DFT results

Task: estimate the PBE0-D3(BJ)//ωB97X-D3(BJ) result for the polar dissociation of an isolated SiCl(NH2) molecule to Si(NH2)⁺ and Cl⁻ by electron impact (remark: not checked against measurements).
Answer: thermochemical onset at 0 K 7.90 eV